Simulation summary

* boron nitride (BN) (space group F-43m), B-site Mn (Mn_{B}), charge -1, spin 5/2, about Td symmetry, nucleus: Mn with 4 N at 1.86 Å, part of the defect and with the most spin: r²SCAN on HSE06 geometries (remark: transition-metal guests' couplings missed their lab check; the orbital term is left out, and may be large) ⁵⁵Mn isotropic hyperfine coupling constant -55.2 MHz, dipolar part T of the ⁵⁵Mn hyperfine interaction (A∥ = a_iso + 2T) 0.00 MHz
* the reaction COOH* → CO2* + H* on Si-terminated HfSi(210) (axes b < c < a): RPBE//rev-vdW-DF2 energy barrier for the surface reaction from the adsorbed initial state 0.53 eV
* c-indium oxide, Ti-vacancy pair (Ti_{In}–V_{In}), In sites: CN = 6 to O, d_avg = 2.18 Å, and CN = 6 to O, d_avg = 2.19 Å, M = 1 μB (q = +1), 0 μB (q = 0): r²SCAN + one-dimensional multiphonon theory with HSE06 coupling (remark: one charge is never the lowest (negative U); a lower electronic state was found; the host also self-traps holes; such values missed their lab check badly, and real capture can be far faster) σp(T = 300 K) for direct multiphonon capture of a hole at a defect of charge 0 4.6e-15 cm²
* O vacancy with added NH near the interface of SiO2 on the polar faces of 4H-SiC (model 3), 0.8 Å from interface 1 on the amorphous SiO2 side, Si-face (0001) 4H-SiC/SiO2 interface: r2SCAN meta-GGA (remark: one site in one model; one charge is only metastable; the passivant doesn't stay bonded at the defect; the same calculation in HSE06 missed its lab check) thermodynamic transition level ε(0/-2) relative to the 4H-SiC valence band maximum 2.97 eV
* Pt(111) with one fcc-bound O atom per four top-layer Pt atoms (2×2 periodicity), surface Pt atom (bonded to 9 Pt, and to C of the adsorbate; 1.0 Å below the adsorbate-free surface's top heavy atom) beside the adsorbed product of the step RuCp2 → C10H9Ru* + H* (RuCp2 dissociates at a C-H bond of a ring), adsorbate coverage of 0.94 per nm²: PBEsol ΔSCF on r²SCAN+rVV10 geometries (remark: its lab check passed, but had no case like this; the program warned about the relaxation's electronic state; the product may have lower forms) EB(Pt 4f7/2) (EF = 0, calibrated to one experimental line) 71.64 eV, Pt 4f7/2 relative binding energy (substrate line set to zero) 0.58 eV
* MoO2(acac)2 adsorbed on Mo(321) precovered with 7.8 H per nm², 1.67 nm² cell, acac: acetylacetonate: rev-vdW-DF2 largest C-O bond length inside the adsorbate 1.40 Å, length of the C–H bond in the adsorbed state 1.15 Å
* iron (Fe) (space group Im-3m), shear plane (123), shear direction [11-1], remaining stresses zero: DFT (PBEsol) minimum eigenvalue of the acoustic tensor at 17.5% shear strain 11.1 GPa
* Si3N4 (amorphous, surface F: 4.3 nm⁻², surface NH: 4.3 nm⁻²), etch step (*N)SiF3 + CH3F(g) → *N(CH3) + SiF4(g) (CH3F breaking the last Si-N back bond; once the site has reacted with 2 HF), at the silicon atom originally bound to fluorine at 1.57, 1.58 and 1.58 Å and to nitrogen at 1.67 Å, with the 1.67 Å bond being cleaved, 1.16 nm² slab model: r²SCAN+rVV10 (remark: its edge-sharing tetrahedra may be unusually reactive; one patch of a glass that a learned potential made; one site of one small amorphous model; the surface is metastable, as it has a lower form) change in zero-point energy from isolated reactants to isolated products 0.02 eV
* fluorinated m-ZrO2(-111) slab with F coverage of 18.0 nm⁻², recoil ejection of O from the surface, O bound to the surface by 3 O-Zr bonds and 1.89 Å lower than the top atom of the slab, kicked 25° off the outward normal along a random unobstructed azimuth, 1.33 nm² lateral cell, 0 K: r²SCAN molecular dynamics (remark: not checked against measurements) estimated outward kinetic energy Ek retained by the oxygen atom after ejection by a recoil of 11.41 eV 0.00 eV, estimated outward kinetic energy Ek retained by the oxygen atom after ejection by a recoil of 12.04 eV 0.29 eV, estimated outward kinetic energy Ek retained by the oxygen atom after ejection by a recoil of 15.01 eV 3.32 eV
* Al(N(CH3)2)3I adsorbed on Al/Cu-terminated η2-CuAl(001) (axes b < c < a): rev-vdW-DF2 shortest N–Al bond length between adsorbate and surface 2.05 Å, largest Al-N bond length inside the adsorbate 1.98 Å, length of the C–N bond in the adsorbed state 1.50 Å, length of the Al–I bond in the adsorbed state 2.61 Å
* bare amorphous HfO2 plus 7.5 HCl/nm², recoil ejection of HfCl4 from the surface, outward-normal kick to the whole HfCl4 group incl. shared ligands, 2 Hf-Cl and 2 Cl-Hf bonds to the surface, Hf 2.09 Å below the highest atom, 1.19 nm² cell, 0 K, single trajectory at 4.046 eV recoil: r²SCAN molecular dynamics (remark: may be off, as the trajectory didn't conserve energy well; a learned potential made the glass) backward pull on the HfCl4 unit 514.3 fs into the trajectory -0.14 eV/Å, backward pull on the HfCl4 unit 625.3 fs into the trajectory 0.02 eV/Å, backward pull on the HfCl4 unit 737.8 fs into the trajectory 0.03 eV/Å
* gas-phase proton-transfer reaction Nb(CH3)3Cl2 + HI → Nb(CH3)3ClI + HCl: transition-state theory with Eckart tunneling on CCSD(T)//ωB97X-D3(BJ) (remark: the same calculation in ωB97M-V missed its lab check on rates; its basis overbinds saddles with such heavy atoms, so the barrier is probably too low) log10 of the high-pressure-limit rate constant (cm³ molecule⁻¹ s⁻¹) at 100 °C -21.3, log10 of the high-pressure-limit rate constant (cm³ molecule⁻¹ s⁻¹) at 200 °C -19.6, log10 of the high-pressure-limit rate constant (cm³ molecule⁻¹ s⁻¹) at 300 °C -18.5, log10 of the high-pressure-limit rate constant (cm³ molecule⁻¹ s⁻¹) at 400 °C -17.7
* NH2NH adsorbed on Ru(0001) precovered with 1.3 hfac per nm², 1.59 nm² cell, hfac: hexafluoroacetylacetonate: rev-vdW-DF2 Bader net charge Q_ads -0.18 e, ΔΦ_ads -0.36 eV, highest harmonic vibrational frequency of the adsorbate 3332 1/cm
* a-La2Si2O7, reaction La-O + H2 → La-H + H-O of one molecule with one La-O bond, at one 2.53 Å bond picked as typical, with the attacked La bonded to 8 O, and the leaving O to 4 La at angles of 93°, 103° and 111° to the bond, with the molecule beside it, before it reacts: r²SCAN+rVV10 (remark: a learned potential made the glass; other bonds change too) La–O distance (attacked atom to leaving atom) 2.48 Å, separation between the La under attack and the incoming molecule's attacking H 2.51 Å, distance between the attacking H of the molecule and the transferred H 0.75 Å, distance d(O–H) between the leaving and transferred atoms 3.81 Å
* a-Ga-Zn-O (cation ratio Ga:Zn = 5:1), H atom (neighbours Ga at 1.69 Å (which has 3 O), Ga at 1.78 Å (4 O), Ga at 2.10 Å (3 O); nearest O at 2.46 and 2.48 Å) at an O vacancy holding one H (charge 0; as H on metal; the missing O was bonded to 3 Ga; nearest metals Ga at 1.6 Å, Ga at 1.7 Å, Ga at 2.3 Å, Ga at 3.3 Å and Ga at 3.4 Å): LAK on r²SCAN geometries (remark: not checked against measurements; a learned potential made the glass; this form is never the stable one in HSE06) ¹H isotropic hyperfine parameter a 265 MHz, principal value of A(¹H) with the smallest magnitude 255 MHz, principal ¹H hyperfine coupling constant of intermediate magnitude 256 MHz, ¹H A-tensor principal value (largest by absolute value) 284 MHz
* gas-phase reaction RuH2(PF3)4 → RuH(PF3)4 + H: a collision-limit estimate on ωB97M(2)//PBE0-D3(BJ) (remark: not checked against measurements) log10 of the upper limit to the high-pressure-limit rate constant (s⁻¹) at 200 °C -19.1, log10 of the upper limit to the high-pressure-limit rate constant (s⁻¹) at 300 °C -12.8, log10 of the upper limit to the high-pressure-limit rate constant (s⁻¹) at 400 °C -8.3
* HF2⁻-driven scission of the Si–P bond of Si(OH)3–PH2, a cluster model of P-doped silicon, in aqueous solution, microsolvated by 3 extra waters, 1 mol/L etchant, associative route, not the most favorable path found: ωB97M-V/SMD//B3LYP-D4 (remark: this method missed its lab check) ΔG‡(25 °C, largest rise from reactants or any earlier minimum) 48.4 kJ/mol
* OsAl (space group Pm-3m), dissolved Na, rich limits set by the pure elements or spontaneous vacancies, ignoring other compounds: optB86b-vdW on r²SCAN geometries (remark: the same calculation in r2SCAN missed its lab check; this route is in doubt) Q (V_Os mechanism, equilibrium, Os-rich, from the most stable site) 3.86 eV, Os-rich equilibrium activation enthalpy of diffusion via V_Al, with its most stable site as the zero of energy 6.63 eV, Al-rich equilibrium activation enthalpy of diffusion via V_Os, with its most stable site as the zero of energy 3.12 eV, Q (V_Al mechanism, equilibrium, Al-rich, from the most stable site) 8.84 eV
* an α-In2Se3-type monolayer of In2Se2Te (Se-In-Te-In-Se from the bottom), in a form with sixfold metals and the middle anion off-centre, on its own relaxed lattice: r²SCAN+rVV10 (remark: not checked against measurements) total-energy difference E − E(polar) -66.59 meV per 5-atom cell
* gaseous Cu(OAc), name: (acetato)copper: G0W0@ωB97X-D3(BJ)//ωB97X-D3(BJ) (remark: not checked against measurements) BE of occupied level 7 (levels counted from the highest, degeneracies grouped) 11.3 eV, BE of occupied level 8 (levels counted from the highest, degeneracies grouped) 13.4 eV, BE of occupied level 9 (levels counted from the highest, degeneracies grouped) 14.0 eV, BE of occupied level 10 (levels counted from the highest, degeneracies grouped) 15.4 eV, BE of occupied level 11 (levels counted from the highest, degeneracies grouped) 15.6 eV, BE of occupied level 12 (levels counted from the highest, degeneracies grouped) 17.7 eV
* Y-doped layered hexagonal Al0.67Sc0.33N (16.7% of cation sites, layers held flat), pinned to the wurtzite polymorph's (0001) surface mesh, biaxial in-plane strain of 0%, cation disorder from a single Al24Sc16Y8N48 SQS: r²SCAN+rVV10 mean Bader net atomic charge on aluminum 2.50 e, mean Bader net atomic charge on scandium 1.86 e, mean Bader net atomic charge on yttrium 1.94 e, mean Bader net atomic charge on nitrogen -2.19 e
* amorphous WO3, reaction W-O + NH3 → W-NH2 + H-O of one molecule with one W-O bond, at one 1.7 Å bond picked as typical, with the attacked W bonded to 5 O, and the leaving O to 1 W, with the molecule beside it, before it reacts: r²SCAN+rVV10 (remark: a learned potential made the glass; its cells are open ones, with large voids) W–O distance (attacked atom to leaving atom) 1.70 Å, W···N separation of the attacked centre and the guest molecule's N 2.27 Å, d(N_molecule–H_transferred) 1.02 Å, distance d(O–H) between the leaving and transferred atoms 2.62 Å
* tantalum nitride (TaN) (space group Fm-3m), self-supporting film (orientation (110), thickness 1.09 nm), at 300 K, for charge transport in the [001] direction in a slab of 7 atomic planes: PBEsol on rescaled r²SCAN geometries (remark: not checked against measurements) ballistic conductance divided by width (Gb/W) 11.1 G₀/nm, ballistic Landauer conductance per cross-sectional area G/A 0.797 ×10¹⁵ S/m², ballistic conductance per area normalized to the bulk value 0.532, conductivity normalised by its bulk value at the same constant τ 0.240, majority-spin fraction of the ballistic conductance 49 %
* amorphous SiOₓ (x = 1.5) containing one interstitial Ge atom, charge +1 e, most stable site in each amorphous cell, cell-averaged: r2SCAN meta-GGA (remark: this method missed its lab check; the glass is a bond-switching model; charge or spin leaves the guest in some cells) first-neighbour distance of the Ge atom 2.22 Å
* amorphous In-Ga-Zn oxide (In:Ga:Zn = 5:1:3), O atom (bonded to 3 In; 3.60 Å from the defect) at an O vacancy (charge 0; the missing O was bonded to 2 In, 1 Ga and 1 Zn; nearest metals In at 1.7 Å, In at 1.9 Å, Zn at 2.6 Å, Ga at 3.2 Å and Ga at 3.3 Å): HSE06 on r²SCAN geometries (remark: such values missed their lab check; a learned potential made the glass) electric quadrupole coupling constant C_Q of the O-17 nucleus 5.37 MHz
* In replacing Al near the interface of an amorphous Al2O3 layer on amorphous InGaZn4O7, a-Al2O3 side, 1.7 Å from interface 2, site with 5 O nearest neighbors: r2SCAN meta-GGA (remark: one site in one model; shallow levels aren't counted) stable charge state across the a-InGaZn4O7 band gap 0.00 e
* amorphous In-Ga-Zn oxide (In:Ga:Zn = 3:1:2), Ga atom (bonded to 4 O; 3.24 Å from the defect) at interstitial H (charge +1; as a hydroxyl; nearest metals Zn at 2.3 Å, Zn at 2.5 Å, Zn at 2.8 Å, Ga at 3.1 Å and Zn at 3.1 Å): r2SCAN meta-GGA (remark: such values missed their lab check; a learned potential made the glass) ⁷¹Ga quadrupolar coupling constant C_Q 22.3 MHz, electric field gradient asymmetry parameter 0.33
* Cl-covered Ge(001)-2×1, reaction BH3(g) + Cl* → BH2* + HCl(g) (exchange with a surface group; the two bonds swap partners) at a surface Sn atom next to Ge, 2.56 nm² cell: r²SCAN+rVV10 (remark: not checked against measurements) E_ads before reaction (negative = bound) -0.60 eV, reaction energy ΔE, separated reactants → separated products 0.24 eV
* fluorinated rutile SnO2(110), with 9.3 F per nm², reaction Sn* + 4 F* + 3 Si(CH3)3(OCH3)(g) → Sn vacancy + SnF(OCH3)3(g) + 3 SiF(CH3)3(g) at a top Sn atom (originally bonded to 5 O and 1 F), 1.29 nm² cell: rev-vdW-DF2//r²SCAN+rVV10 (remark: r2SCAN+rVV10 missed its lab check on which materials etch; sensitive to the slab's thickness; the last uptake includes an O atom's return to its site) overall reaction energy, normalised to the number of atoms removed 3.91 eV
* hydroxylated β-Ga2O3(010), with 5.8 terminal OH and 5.8 bridging OH per nm², reaction OH* + MeOH → OMe* + H2O (surface group's replacement), 1.37 nm² cell: transition-state theory on rev-vdW-DF2//r²SCAN+rVV10 (remark: not checked against measurements; the barrier may be largely the molecule's release from another site; the products lie above the transition state) log10 k_ads→TS (k in s⁻¹) at 300 °C 8.1, log10 k_ads→TS (k in s⁻¹) at 400 °C 8.8
* Al(CH3)2Cl* on acac-precovered Al3Sc(111) (mixed Al–Sc termination, 2.5 acac ligands/nm²), 2.03 nm² cell, acac: acetylacetonate: RPBE//rev-vdW-DF2 (remark: the same calculation in rev-vdW-DF2 missed its lab check on clean surfaces) Ead (negative = bound) -0.81 eV
* I-adsorbed Au(100) (θ = 5.9 I/nm², initially adsorbate-free surface), reaction I(g) → I(surface), 1.34 nm² surface cell: r²SCAN+rVV10 (remark: this method missed its lab check) mean energy of reaction for building up this coverage from zero -2.49 eV